DFT results

compound, case, theory, "distance from the K atom to its nearest neighbour, Al (charge +1) [Å]"
AlAs, K at an interstitial site (K_i), HSE06, 2.70